* Al4Sb3As in No. 215, rhodium incorporated on the aluminum sublattice (RhAl), an ordered alloy: r2SCAN+rVV10 (remark: this charge state isn't settled) Bader charge on Rh for defect charge state q = +2 -0.31 e, Bader charge on Rh for defect charge state q = 0 -0.33 e, Bader charge on Rh for defect charge state q = -1 -0.33 e
* HfZrO4 in No. 7, lanthanum–tungsten defect pair (LaZr–WHf), polar orthorhombic phase, Hf and Zr in alternate (001) planes, charge -3, spin 1, about C1 symmetry, nucleus: La with 8 O at 2.22 to 2.65 Å, part of the defect, 3.66 Å from the atom with the most spin: PBEsol on HSE06 geometries Voronoi spin population of the atom 0.015 electrons
* polar orthorhombic Hf0.5Zr0.5O2(111) thin film (space group Pca2_1) with platinum (111) top and bottom electrodes shorted together, 6 cation planes thick, ordered alloy, fcc Pt strained to fit the film, abrupt single-domain model, polarization counted from cubic fluorite, with Ta in place of all the outermost cations and 1/2 O added for each outermost cation at its top interface, polarized toward the top interface: LDA on r2SCAN+rVV10 geometries (remark: not checked against measurements; an electrode reconstructed) E_z in the film (+z along the out-of-plane polarization) -1.4 MV/cm
* amorphous InGaZnO4 surface with 6.9 OH groups per nm², band of the bend of OH bonded to two Zn (mixed with the bend of OH bonded to Ga; the higher in wavenumber of 2 such; one mode per cell) at the reacting site after the step O-H* + O-ZnEt* → (O)2Zn* + C2H6 (earlier: ZnEt2 binds at O-H and loses Et as C2H6), 1.2 nm² cell: PBEsol (remark: such values missed their lab check in r2SCAN+rVV10; one small patch, and a learned potential made the glass; the product may have lower forms) harmonic vibrational wavenumber ν̃ 947 cm⁻¹
* GaCl3 on H-terminated Si(111), all top-layer Si dangling bonds capped by H, coverage 0.87 per nm², intact: HSE06-D3//r2SCAN+rVV10 (remark: not checked against measurements; counts from the monomer, though the vapour can be largely dimers) energy of adsorption, negative when adsorption is favorable -0.72 eV
* gaseous CH3CHF2, name: 1,1-difluoroethane: binary-encounter-Bethe (BEB) theory on G0W0 levels//ωB97X-D3(BJ) (remark: this method missed its lab check) maximum of the total ionization cross section σ_ion(E) for electron collisions 7.18 Å²
* wurtzite AlN with 16.7% Zn and 16.7% Ti on the cation sublattice, (0001) film at -2% biaxial strain, one quasi-random Al32Zn8Ti8N48 cell, uniform polarization reversal through the layered hexagonal structure: r2SCAN (remark: not checked against measurements) ferroelectric switching barrier 483.3 meV per formula unit, energy of the polarization-reversed state with respect to the starting state, for a fixed dopant arrangement -2.0 meV per formula unit, spontaneous polarization P_s (half the switched charge along c) 138.4 μC/cm²
* HCl-induced splitting of VO(OH)2-OVO(OH)2 (V2O5 model cluster) at its V–O bond under aqueous conditions, 3 further explicit waters, etchant at 1 mol/L, its parts already together, a path on which the metal first binds the new group: ωB97M-V/SMD//B3LYP-D4 (remark: this method missed its lab check; the change with temperature is unreliable; the metal has fewer neighbors than in many solids, so may react far more easily than its film; the metal may hold too few waters; ωB97M-V's barriers on metals are below measured ones; forms with a further bridge, which can be much lower, were left out) decadic logarithm of the Eyring–Polanyi rate per bond in s⁻¹ at 80 °C with the pre-formed etchant complex at 1 mol dm⁻³ 4.2
* Ta(CH3O)3/Al-terminated Al3Ta(110) with an O precoverage of 10.8 nm⁻², 1.4 nm² cell: rev-vdW-DF2 (remark: this method missed its lab check on clean surfaces; the surface itself rearranges; the layer rearranges into a lower form than its reference) formation energy referenced to solid Ta and gas-phase CH4, H2O and H2 -1.90 eV, change in adsorbate binding energy from the clean surface (positive = weakened, negative = strengthened) -1.59 eV
* monoclinic Ga2O3, lithium–tin defect pair (LiGa–SnGa), charge +1, spin 1, on the Ga site with 4 O at a mean 1.84 Å and the Ga site with 6 O at a mean 2.00 Å, about Cs symmetry, nucleus: Ga with 4 O at 1.81 to 1.89 Å, 1.89 Å from the atom with the most spin, mean of 2 alike: HSE06 (remark: the isotropic part lacks core polarization) smallest-magnitude principal value of the ⁶⁹Ga hyperfine tensor -39.2 MHz, middle principal value of A(⁶⁹Ga) by magnitude -40.6 MHz, largest-magnitude principal value of the ⁶⁹Ga hyperfine tensor -41.5 MHz
* m-ZrO2, fluorine–titanium defect pair (FO–TiZr), charge -1, spin 1, on the O site with 3 Zr at a mean 2.09 Å, about C1 symmetry, nucleus: Zr with 7 O at 2.09 to 2.27 Å, 3.28 Å from the atom with the most spin: r2SCAN on HSE06 geometries (remark: not checked against measurements) ⁹¹Zr quadrupole coupling constant C_Q 13.7 MHz
* La atom dissolved interstitially in amorphous HfSiO4, charge +3, mean over cells' lowest sites: r2SCAN (remark: this method missed its lab check; a learned potential made the glass) shortest interatomic distance from La 2.37 Å
* decomposition of adsorbed Hf(CH3)2 to adsorbed Hf(CH3) and adsorbed CH3 on Hf/N-terminated HfN(100): RPBE//rev-vdW-DF2 activation energy (E_a) relative to the adsorbed reactant state 1.32 eV
* amorphous gallium-zinc oxide (2:1 Ga:Zn), Ga atom (neighbours O at 1.82, 1.87, 1.88 and 1.88 Å; nearest metal Ga at 2.87 Å; 2.18 Å from the defect) at an O vacancy holding two H (charge +1; as H2; the missing O was bonded to 2 Ga and 2 Zn; nearest metals Ga at 2.2 Å, Ga at 2.3 Å, Zn at 2.3 Å, Zn at 2.4 Å and Zn at 3.4 Å): LAK on r2SCAN geometries (remark: not checked against measurements; a learned potential made the glass; the isotropic part lacks core polarization; this form is never the stable one in HSE06) ⁶⁹Ga isotropic hyperfine coupling constant 19.7 MHz, smallest-magnitude principal value of the ⁶⁹Ga hyperfine tensor 16.8 MHz, ⁶⁹Ga hyperfine coupling A_yy (intermediate-magnitude principal value) 17.1 MHz, principal ⁶⁹Ga hyperfine coupling constant of largest magnitude 25.1 MHz
* amorphous indium gallium zinc oxide with an atomic ratio of In:Ga:Zn = 1:4:1, In atom (with a share of the trapped electrons; neighbours O at 2.08, 2.11, 2.26 and 2.34 Å; nearest metal Ga at 2.62 Å; 5.64 Å from the defect) at interstitial H (charge -1; as a hydroxyl; nearest metals Zn at 2.4 Å, Ga at 2.4 Å, Ga at 2.4 Å, Ga at 2.5 Å and Ga at 2.7 Å): HSE06 ΔSCF on r2SCAN geometries (remark: not checked against measurements; a learned potential made the glass; metals trap two of the electrons, and in HSE06 such forms are almost never as stable as charge +1; includes a lasting rearrangement of the glass; without the cell's charged background, about 0.2 eV higher per unit of positive charge) ΔBE(In 3d) relative to the In mean in the defect-free film -0.65 eV
* bare Al(111) substrate, ordered monolayer of the thiol C6HF5S (R-SH → RS* + ½ H2, R = pentafluorophenyl): rev-vdW-DF2 (remark: this kind of calculation missed its lab check) most stable coverage by energy per molecule (among 2.9, 3.63 and 4.15) 2.90 molecules/nm²
* GaF3(01-12) with an extra GaF3 formula unit, ligand transfer F* + AlCl(CH3)2 → CH3* + AlFCl(CH3), which hands CH3 to the added Ga atom (originally bonded to 6 F), 2.01 nm² cell: rev-vdW-DF2//r2SCAN+rVV10 (remark: r2SCAN+rVV10 missed its lab check on barriers; a higher saddle may lie on the way; a lower path may exist; the barrier may be largely the molecule's release from another site) activation energy from the adsorbed state 1.63 eV, transition-state energy relative to the separated reactants -0.39 eV, reverse activation energy from the adsorbed products 1.34 eV
* Cl-adsorbed Pd(100) (θ = 3.3 Cl/nm², initially adsorbate-free surface), 1.21 nm² cell: r2SCAN+rVV10 (remark: its electronic state is in doubt; r2SCAN+rVV10's magnetism here may be an artefact; this method missed its lab check on level shifts) vacuum level relative to the Fermi level 5.33 eV, change in surface work function compared with the surface before modification 0.19 eV
* rutile TiO2 in No. 136, cobalt incorporated on the titanium sublattice (CoTi), charge +1, spin 1, about C1 symmetry, nucleus: O with 1 Co at 1.81 Å and 2 Ti at 2.21 to 2.23 Å, with the most spin, mean of 2 alike: r2SCAN on HSE06 geometries (remark: this charge is never the stable one) ¹⁷O C_Q -6.19 MHz, Voronoi spin population of the atom 0.602 electrons
* alpha-GaN, boron–vacancy defect pair (BGa–VN), charge +3, Cs symmetry, local vibrational mode: the 7th highest of 9, in a phonon gap: r2SCAN (remark: its lab check passed, but had no case like this) ω_harm 425 cm⁻¹, harmonic wavenumber ν̃ after ¹¹B → ¹⁰B isotope substitution of the defect boron atom 428 cm⁻¹
* intermediate in the aqueous cleavage of the Si-O bond of Si(OH)3-OSO2OH (a cluster model of SiO2 in sulfuric acid) by H2PO4⁻, 3 further explicit waters, etchant at 1 mol/L, associative path; at this point: adduct: B3LYP-D4/C-PCM length of the Si–O bond to the leaving group 1.809 Å
* amorphous Ga-Zn oxide (Ga:Zn = 1:2), O atom (bonded to 1 Ga and 3 Zn; 3.81 Å from the defect) at interstitial H (charge +1; as a hydroxyl; nearest metals Ga at 2.5 Å, Zn at 2.5 Å, Zn at 2.8 Å, Ga at 3.0 Å and Zn at 3.3 Å): HSE06 on r2SCAN geometries (remark: such values missed their lab check; a learned potential made the glass; includes a lasting rearrangement of the glass) nuclear quadrupole coupling constant C_Q of ¹⁷O 3.44 MHz
* N in the Σ5 (001) twist grain boundary of FCC Ir, one solute atom per 0.74 nm²: RPBE (remark: the same calculation in r2SCAN missed its lab check) energy change on moving the solute from an interstitial site in bulk Ir to the most stable segregation site -1.48 eV
* the reaction cyclo[CCCHCHCHCH]* → CHCHCHCCCH* on Si-terminated hexagonal MoSi2(10-11): optB88-vdW//rev-vdW-DF2 (remark: not checked against measurements) reaction energy with each species adsorbed separately 0.70 eV
* AlH3(N(CH3)3) adsorbed on Al-terminated θ-CuAl2(001) precovered with 1.1 hfac per nm², 1.83 nm² cell, hfac: hexafluoroacetylacetonate: rev-vdW-DF2 nearest surface Cu distance from adsorbate Al 2.56 Å, d_min(Al_ads-Al_surf) 2.79 Å, nearest surface Al distance from adsorbate H 1.73 Å, Al–N bond distance in the adsorbate 2.08 Å, C–N bond distance in the adsorbate 1.49 Å, longest Al-H bond length in the adsorbate 1.82 Å
* transition state of the gas-phase reaction CoCp(CO) + Si(OOH)(OSiH3)3 → CoH(OOSi(OSiH3)3)Cp(CO), triplet path; second reactant: a molecular model of a hydroperoxide; surface modeled: silica: ωB97X-D3(BJ) breaking H–O bond length 1.65 Å, Mayer bond index of the breaking H···O bond 0.12, incipient Co–H bond distance 1.46 Å, Mayer bond index for the forming Co-H bond 0.68, incipient Co–O bond distance 2.07 Å, Mayer bond index for the forming Co-O bond 0.48
* SiH2Cl2* → SiHCl2* + H* on Si-terminated C54-TiSi2(111) with preadsorbed C6H6 at 1.7 nm⁻², 1.82 nm² cell: harmonic transition-state theory on optB88-vdW//rev-vdW-DF2 (remark: the same calculation in rev-vdW-DF2 missed its lab check on clean surfaces' barriers; it may split as it lands) log₁₀ of the forward rate constant k_f (s⁻¹) at 200 °C 12.6, log₁₀ of the forward rate constant k_f (s⁻¹) at 300 °C 12.7, log₁₀ of the forward rate constant k_f (s⁻¹) at 400 °C 12.7
* [Ti(NH3)(OH)4(H2O)] dissolved in water, octahedral, singlet: ωB97M-V/SMD//B3LYP-D4 with 12 explicit outer waters (remark: a structure keeps a stray imaginary mode) Σq_IAO(outer H2O) -0.05 e
* α-cristobalite SiO2(101) with 4.9 single silanols per nm², reaction O-H* + SnCl4 → O-SnCl3* + HCl (first ligand exchange), 1.63 nm² cell: transition-state theory on r2SCAN+rVV10 (remark: this method missed its lab check on barriers; the products lie above the transition state) log10(r/s⁻¹) per free site from the gas at 1 Torr and 100 °C -2.7, log10(r/s⁻¹) per free site from the gas at 1 Torr and 200 °C -2.0, log10(r/s⁻¹) per free site from the gas at 1 Torr and 300 °C -1.6, log10(r/s⁻¹) per free site from the gas at 1 Torr and 400 °C -1.3, decadic logarithm of the unimolecular rate constant (s⁻¹) for reaction of the adsorbed complex at 100 °C 1.2, decadic logarithm of the unimolecular rate constant (s⁻¹) for reaction of the adsorbed complex at 200 °C 3.5
* individual Ir adatom on Pt(111) at +3% (tensile) in-plane biaxial strain: RPBE (remark: not checked against measurements; functionals disagree on its spin) adatom migration barrier for hopping in the most favorable direction 0.607 eV
* β-Si3N4(0001) with 6.0 NH2 and 6.0 NH per nm², reaction N-WF3(NH2)2* + NH3 → N-WF2(NH2)3* + HF (co-reactant's ligand exchange; following N-H* + WF6 → N-WF5* + HF and then N-WF5* + NH3 → N-WF4(NH2)* + HF and then N-WF4(NH2)* + NH3 → N-WF3(NH2)2* + HF; the grafted W is bonded to one N of the surface; one surface proton has also moved), 1.50 nm² cell: RPBE//r2SCAN+rVV10 (remark: not checked against measurements) ΔE_rxn (separated reactants → separated products) 1.11 eV, net energy change from isolated reactants to isolated products at the most favorable site examined 0.99 eV, ΔE_rxn from separated reactants to products still adsorbed on the surface 0.10 eV, ΔE_des (gaseous product) 1.01 eV
* gas-phase reaction SiH2(N(CH3)2)(OH) + H2O → SiH(N(CH3)2)(OH)2 + H2: transition-state theory with Eckart tunneling on PBE0-D3(BJ)//ωB97X-D3(BJ) (remark: the same calculation in ωB97M-V missed its lab check on rates) log₁₀ of the second-order rate constant (cm³ molecule⁻¹ s⁻¹) in the infinite-pressure limit at 100 °C -29.5, log₁₀ of the second-order rate constant (cm³ molecule⁻¹ s⁻¹) in the infinite-pressure limit at 200 °C -26.4, log₁₀ of the second-order rate constant (cm³ molecule⁻¹ s⁻¹) in the infinite-pressure limit at 300 °C -24.3, log₁₀ of the second-order rate constant (cm³ molecule⁻¹ s⁻¹) in the infinite-pressure limit at 400 °C -22.7